We ran HSE06 on r²SCAN geometries on an O atom (bonded to 3 In and 1 Zn; 3.67 Å from the defect) at interstitial H (charge +1; as a hydroxyl; nearest metals In at 2.6 Å, In at 2.7 Å, In at 2.8 Å, Ga at 2.8 Å and Zn at 2.9 Å) in amorphous InGaZnO4 quenched at 270 K/ps (remark: such values missed their lab check; a learned potential made the glass; includes a lasting rearrangement of the glass) and found that its quadrupole coupling C_Q of ¹⁷O is 1.56 MHz.